First-principles data

C30H24O4P2 [P-1] was studied in r2SCAN+rVV10, where its average partial charge on carbon by Bader partitioning equals -0.09 e, its average partial charge on hydrogen by Bader partitioning equals 0.08 e, its average partial charge on phosphorus by Bader partitioning equals 3.43 e and its average partial charge on oxygen by Bader partitioning equals -1.46 e.
C4H22Cl3NdO10 [P-1] was studied in HSE06 (remark: 4f levels left out), where its calculated bandgap equals 6.72 eV.
Within r2SCAN+U+rVV10, FeSeBr7 [Pc] is found to have a net spin moment of 0.00 μB per atom.
Within r2SCAN, La3U2Tc4 [C2/m] is found to have a number of electrons in occupied 5d states per La atom of 2.1, a centroid of the occupied La 5d PDOS (EF = 0) of -1.49 eV, a number of electrons in occupied 4f states per La atom of 0.1, a centroid of the occupied La 4f PDOS (EF = 0) of -1.35 eV, a number of electrons in occupied 6d states per U atom of 3.2 and a centroid of the occupied U 6d PDOS (EF = 0) of -2.51 eV.
La12Si5Bi [Immm] was studied in r2SCAN, where its average Bader volume per La atom equals 29.5 Å3, its average Bader volume per Si atom equals 30.1 Å3 and its average Bader volume per Bi atom equals 47.5 Å3.
BaSi [Cmcm] was studied in r2SCAN, where its average Bader volume per Ba atom equals 30.9 Å3 and its average Bader volume per Si atom equals 32.4 Å3.
Within r2SCAN shifted to the HSE06 gap, MnBa2S3F2 [Pnma] is found to have an a-axis refractive index at 589 nm of 0.81, a refractive index at 589 nm for light polarized along b of 2.60 and a refractive index for 589 nm light polarised parallel to the c-axis of 1.80.
the calcium palladium arsenide Ca3Pd4As4 [Pmmm] was studied in r2SCAN, where its plasma frequency equals 3.20 eV, its Fermi-surface rms average of vF equals 4.88 ×10⁵ m/s, its resistivity–mean free path product (ρλ) equals 24.7 ×10⁻¹⁶ Ω m², its minimum plasma energy ħω_p equals 2.66 eV, its maximum Drude plasma frequency equals 3.82 eV and its resistivity × MFP along the best axis equals 17.7 ×10⁻¹⁶ Ω m².
the strontium aluminum fluoride SrAlF6 [R-3m] was studied in r2SCAN, where its F magnetic moment equals 0.16 μ_B.
Zr2Ni2Sn [P4/mbm] was studied in r2SCAN, where its elastic stiffness constant C11 equals 233 GPa, its elastic stiffness constant C12 equals 100 GPa, its elastic stiffness constant C13 equals 110 GPa, its elastic stiffness constant C33 equals 206 GPa, its elastic stiffness constant C44 equals 73.9 GPa and its elastic stiffness constant C66 equals 74.0 GPa.
WCo2Rh [Cmcm] was studied in r2SCAN + SOC, where its anisotropy constant K equals 2.11 MJ/m³ and its magnetocrystalline anisotropy energy equals 0.33 meV per magnetic atom.
Within r2SCAN, Gd3Ru4Ge13 [Pm-3n] is found to have a nearest-neighbour bond length d(Ru–Ge) of 2.48 angstrom, a Ge–Ge nearest-neighbor distance of 2.64 angstrom and a nearest-neighbour bond length d(Gd–Ru) of 3.19 angstrom.
ordered Ga0.75Al0.25 [I4/mmm] was studied in r2SCAN, where its calculated bandgap equals 0.00 eV.
Within r2SCAN+rVV10, the radium vanadium selenide Ra3V2Se8 [R-3m] is found to have a formation enthalpy of -1.49 eV per atom.
ordered Sr4As2.5P0.5 [I-4] was studied in HSE06, where its calculated bandgap equals 0.00 eV.
the iridium platinum boride Ir2PtB2 [I4/mmm] was studied in r2SCAN, where its formation enthalpy equals -0.21 eV per atom.
Within r2SCAN+rVV10, Cs2LiBi [Cmcm] is found to have a density of states effective mass for electrons of 0.19 m_0, a 300 K effective density of conduction-band states NC of 2.1e+18 per cm³, an energy of the next conduction band above the lowest one of 0.47 eV, a hole mass of 3.7 m_0, a hole DOS effective mass of 11 m_0 and an effective DOS Nv (T = 300 K) of 8.8e+20 per cm³.
Within r2SCAN, Ba5Ru3O12 [Pnma] is found to have a conduction-band effective mass along b of 4.3 m_0.
Within r2SCAN+rVV10, CaAs2F12 [P-4m2] is found to have a conduction-band effective mass parallel to the ab plane of 0.84 m_0 and an effective mass of electrons along the crystallographic c axis of 0.87 m_0.
the vanadium oxide VO2 [P-1] was studied in r2SCAN+U, where its elastic stiffness constant C24 equals 18.7 GPa, its elastic stiffness constant C25 equals -17.1 GPa, its elastic stiffness constant C26 equals 7.4 GPa, its elastic stiffness constant C34 equals 18.8 GPa, its elastic stiffness constant C35 equals -6.8 GPa and its elastic stiffness constant C36 equals 1.0 GPa.
Y3P2Se [P-3m1] was studied in r2SCAN, where its plasma frequency equals 3.77 eV, its Fermi-surface rms average of vF equals 7.80 ×10⁵ m/s, its resistivity–mean free path product (ρλ) equals 27.3 ×10⁻¹⁶ Ω m², its minimum plasma energy ħω_p equals 2.58 eV, its maximum Drude plasma frequency equals 4.24 eV and its resistivity × MFP along the best axis equals 21.7 ×10⁻¹⁶ Ω m².
Within r2SCAN shifted to the HSE06 gap, spinel Ga2CdO4 [Fd-3m] is found to have a refractive index in the long-wavelength limit of 1.94, an electronic part of the relative permittivity (εel) of 3.77, an index of refraction n for 589 nm light of 1.99, an Abbe number of 26, a direct absorption edge (α = 1 μm⁻¹) of 3.51 eV and a calculated excess of the optical onset over the energy gap of 0.10 eV.
Within r2SCAN+U shifted to the HSE06 gap, K2InVF6 [P-1] is found to have a direct absorption edge (α = 1 μm⁻¹) of 4.27 eV, a calculated excess of the optical onset over the energy gap of 0.80 eV, a direct absorption edge (α = 10 μm⁻¹) of 4.46 eV, a direct absorption coefficient at 589 nm of 0.00 per μm and an ideal solar conversion efficiency of a 0.5 micron thick PV cell without phonon-assisted absorption of 0.3 %.
Within r2SCAN, (O2)Zn2F5 [Cmmm] is found to have an O–O nearest-neighbor distance of 1.15 angstrom and a nearest-neighbour bond length d(Zn–F) of 1.96 angstrom.